Calculated properties

SevenNet-l3i5 (machine-learned potential) gives Pd3Si2 (space group R-3m) a formation energy per atom of -0.39 eV per atom.
r2SCAN+D3(BJ) predicts that K₂RbCsSe₂ (space group P4mm, #99) has a formation energy per atom of -1.30 eV per atom.